Computed values

(130) O6Tl2W surface (Pbcn) by r²SCAN => surface energy γ 0.79 J/m²